Computed values

r2SCAN+rVV10 predicts that rocksalt lead polonide has a Pugh's ratio B/G of 1.67, a longitudinal acoustic velocity of 2.82 km s⁻¹, a speed of sound (transverse waves) of 1.62 km s⁻¹, an average acoustic velocity of 1.80 km s⁻¹, a Debye temp. of 162 K and a minimal lattice thermal conductivity (k_min) of 0.31 W/mK. r2SCAN predicts that ZrRuRhAl in F-43m has a Pugh's ratio B/G of 1.92, a longitudinal acoustic velocity of 6.31 km s⁻¹, a speed of sound (transverse waves) of 3.50 km s⁻¹, an average acoustic velocity of 3.90 km s⁻¹, a Debye temp. of 466 K and a minimal lattice thermal conductivity (k_min) of 1.2 W/mK. r2SCAN predicts that tetragonal Nb2PtSn in P4/mmm (remark: metallic, and in good metals electrons carry most of the heat) has a Pugh's ratio B/G of 4.38, a longitudinal acoustic velocity of 4.62 km s⁻¹, a speed of sound (transverse waves) of 1.93 km s⁻¹, an average acoustic velocity of 2.18 km s⁻¹, a Debye temp. of 249 K and a minimal lattice thermal conductivity (k_min) of 0.69 W/mK. r2SCAN predicts that cubic MgTaCoIr in F-43m (remark: metallic, and in good metals electrons carry most of the heat) has a Pugh's ratio B/G of 2.00, a longitudinal acoustic velocity of 5.06 km s⁻¹, a speed of sound (transverse waves) of 2.77 km s⁻¹, an average acoustic velocity of 3.09 km s⁻¹, a Debye temp. of 375 K and a minimal lattice thermal conductivity (k_min) of 0.98 W/mK. r2SCAN predicts that orthorhombic V2PdPt3 in Pmm2 (remark: metallic, and in good metals electrons carry most of the heat) has a Pugh's ratio B/G of 2.09, a longitudinal acoustic velocity of 4.91 km s⁻¹, a speed of sound (transverse waves) of 2.65 km s⁻¹, an average acoustic velocity of 2.96 km s⁻¹, a Debye temp. of 362 K and a minimal lattice thermal conductivity (k_min) of 0.96 W/mK. r2SCAN gives tetragonal Ta4Ir5Zn in P4/mmm (remark: metallic, and in good metals electrons carry most of the heat) a Pugh's ratio B/G of 2.67, a longitudinal acoustic velocity of 4.65 km s⁻¹, a speed of sound (transverse waves) of 2.33 km s⁻¹, an average acoustic velocity of 2.61 km s⁻¹, a Debye temp. of 312 K and a minimal lattice thermal conductivity (k_min) of 0.84 W/mK. r2SCAN gives tetragonal LaRh2Zn2 in I4/mmm (remark: metallic, and in good metals electrons carry most of the heat) a Pugh's ratio B/G of 4.24, a longitudinal acoustic velocity of 4.11 km s⁻¹, a speed of sound (transverse waves) of 1.74 km s⁻¹, an average acoustic velocity of 1.97 km s⁻¹, a Debye temp. of 222 K and a minimal lattice thermal conductivity (k_min) of 0.61 W/mK. r2SCAN predicts that orthorhombic Mn2AlSi in Pmmm (remark: metallic, and in good metals electrons carry most of the heat) has a Pugh's ratio B/G of 1.36, a longitudinal acoustic velocity of 6.56 km s⁻¹, a speed of sound (transverse waves) of 4.00 km s⁻¹, an average acoustic velocity of 4.41 km s⁻¹, a Debye temp. of 559 K and a minimal lattice thermal conductivity (k_min) of 1.5 W/mK. r2SCAN gives Sc2V3Si4 in P41212 (remark: metallic, and in good metals electrons carry most of the heat) a Pugh's ratio B/G of 1.31, a longitudinal acoustic velocity of 8.17 km s⁻¹, a speed of sound (transverse waves) of 5.03 km s⁻¹, an average acoustic velocity of 5.55 km s⁻¹, a Debye temp. of 672 K and a minimal lattice thermal conductivity (k_min) of 1.7 W/mK. r2SCAN gives IrGe2 in I4/mcm (remark: metallic, and in good metals electrons carry most of the heat) a Pugh's ratio B/G of 3.02, a longitudinal acoustic velocity of 4.61 km s⁻¹, a speed of sound (transverse waves) of 2.21 km s⁻¹, an average acoustic velocity of 2.48 km s⁻¹, a Debye temp. of 294 K and a minimal lattice thermal conductivity (k_min) of 0.79 W/mK. r2SCAN gives Ti3NbIn2 in Cmmm (remark: metallic, and in good metals electrons carry most of the heat) a Pugh's ratio B/G of 2.18, a longitudinal acoustic velocity of 5.19 km s⁻¹, a speed of sound (transverse waves) of 2.77 km s⁻¹, an average acoustic velocity of 3.09 km s⁻¹, a Debye temp. of 349 K and a minimal lattice thermal conductivity (k_min) of 0.86 W/mK. r2SCAN predicts that Ag2Au5Al2 in C2/m (remark: metallic, and in good metals electrons carry most of the heat) has a Pugh's ratio B/G of 3.96, a longitudinal acoustic velocity of 3.40 km s⁻¹, a speed of sound (transverse waves) of 1.48 km s⁻¹, an average acoustic velocity of 1.67 km s⁻¹, a Debye temp. of 192 K and a minimal lattice thermal conductivity (k_min) of 0.53 W/mK.